Calculated properties

| crystal | symmetry | case | method | calculated bandgap [eV] | observed |
|---|---|---|---|---|---|
| Nb3Te2 | I4/mmm | +2% biaxial strain in the (001) plane, other dimensions held | LDA (VWN) | 0.00 | - |
| VNbC₂ | P-6m2 | - | LDA | 0.00 | - |
| Bi2GeO5 | Cmc21 | +1.5% biaxial strain in the (100) plane | HSE06 | 3.68 | Bi2GeO5 (orthorhombic, Cmc21): optical gap = 3.35 eV (powder, nanostructure, from absorption edge near 370 nm, nanosheet microflowers, UV-vis diffuse reflectance) |
| CaMnRhP₂ | I-4m2 | -0.5% [100] uniaxial strain | HSE06 | 0.00 | - |
| Al₂NP | R3m | at 5 GPa | PBEsol | 0.00 | - |
| ordered Ga₀.₄Al₀.₆Sb | Imm2 | - | HSE06 | 1.44 | - |
| Ga2AsP | P-4m2 | 2 + 2 superlattice | HSE06 | 2.04 | GaP0.5As0.5 (alloy, F-43m): band gap = 2.05 eV |
| Mg₂Y₂LuIn | P-3m1 | - | PBEsol+SOC | 0.00 | - |
| BaCu₂O₂ | I4₁/amd | at 9 GPa | TM | 1.52 | - |
| Be2ZnCdS4 | Pm | - | HSE06 | 3.52 | - |
| CsScGeBr₆ | P312 | at 4 GPa | PBEsol | 2.09 | - |
| Mg₃Sc₄Ti | P4/mmm | - | r²SCAN+rVV10+SOC | 0.00 | - |
| GdGaO3 | R-3c | on the lattice of GdAlO3 | r²SCANh | 6.54 | - |
| N4I3BrCl4 | P-1 | - | HSE06+D3(BJ) | 2.52 | - |
| CaGe3S4 | Pm | +1.2% biaxial strain in the (010) plane | rVV10 | 0.75 | - |
| Au₃AlGa₂O₆ | C2/m | - | HSE06 | 1.36 | - |